[DFT-r2SCAN] Y2ON (R-3m): Fermi-surface variation of the superconducting energy gap Δ calculated with r2SCAN = 38 %, clean-limit coherence length (r2SCAN) = 828 nm, λL (clean limit, r2SCAN) = 40 nm, twice the first moment of the Eliashberg function α²F(ω) in r2SCAN = 629 meV², electron-phonon-coupling-weighted log-average phonon energy = 33.8 meV
[DFT-r2SCAN] Zr-Tc-Cd compound Zr2TcCd (P4/mmm): Fermi-surface variation of the superconducting energy gap Δ calculated with r2SCAN = 51 %, clean-limit coherence length (r2SCAN) = 56 nm, λL (clean limit, r2SCAN) = 64 nm, λ × mean-squared phonon energy = 236 meV², logarithmic average phonon frequency ω_log in r2SCAN = 15.2 meV
[DFT-r2SCAN] Zr-Al compound Zr2Al (I4/mcm): Fermi-surface variation of the superconducting energy gap Δ calculated with r2SCAN = 51 %, clean-limit coherence length (r2SCAN) = 192 nm, λL (clean limit, r2SCAN) = 65 nm, twice the first moment of the Eliashberg function α²F(ω) in r2SCAN = 184 meV², electron-phonon-coupling-weighted log-average phonon energy = 14.9 meV
[DFT-r2SCAN] YCH (C2/m): Fermi-surface variation of the superconducting energy gap Δ calculated with r2SCAN = 59 %, clean-limit coherence length (r2SCAN) = 316 nm, λL (clean limit, r2SCAN) = 69 nm, twice the first moment of the Eliashberg function α²F(ω) in r2SCAN = 1657 meV², electron-phonon-coupling-weighted log-average phonon energy = 31.2 meV